Computed values

BiCu₂I₅ (space group I4/m) / r2SCAN+rVV10 / magnetic moment per atom 0.0 Bohr magnetons per atom
CaTmNiGe₃ (space group P6/mmm) / r2SCAN (remark: 4f moments left out) / magnetic moment per atom 0.0 Bohr magnetons per atom
stannous chloride (SnCl₂) (space group P31m) / r2SCAN+rVV10 / magnetic moment per atom 0.0 Bohr magnetons per atom
Mn₃Sn (space group Cmcm) / r2SCAN (remark: the magnetic order is undecided) / magnetic moment per atom 0.0 Bohr magnetons per atom
CaFeSbBr₇ (space group P-1) / r2SCAN+rVV10 (remark: the magnetic order is undecided) / magnetic moment per atom 0.4 Bohr magnetons per atom
K₂YCuSb₂ (space group P-4m2) / r2SCAN / magnetic moment per atom 0.0 Bohr magnetons per atom
Ba₃Ni₂FeO₈ (space group P2₁/m) / r2SCAN+U (remark: the magnetic order is undecided) / magnetic moment per atom 0.1 Bohr magnetons per atom
Sr₂CeF₈ (space group I-42m) / r2SCAN / magnetic moment per atom 0.0 Bohr magnetons per atom
BaTiS₂ (space group P2₁/m) / r2SCAN / magnetic moment per atom 0.0 Bohr magnetons per atom
Rb₃ScBr₄Cl₂ (space group C2/c) / PBE / magnetic moment per atom 0.0 Bohr magnetons per atom
potassium hexafluorotitanate (K₂TiF₆) (space group P-3m1) / PBE0 / magnetic moment per atom 0.0 Bohr magnetons per atom
LiMgVF₇ (space group C222₁) / r2SCAN+U (remark: the magnetic order is undecided) / magnetic moment per atom 0.0 Bohr magnetons per atom
Cu4SiAs2P6 (space group P-1) / r2SCANh / magnetic moment per atom 0.0 Bohr magnetons per atom
KGaSe₂ (space group I-42d) / PBE / magnetic moment per atom 0.0 Bohr magnetons per atom
K2FeF6 (space group I4/mmm) / PBE / magnetic moment per atom 0.4 Bohr magnetons per atom
LuPdAs (space group P-62m) / r2SCAN / magnetic moment per atom 0.0 Bohr magnetons per atom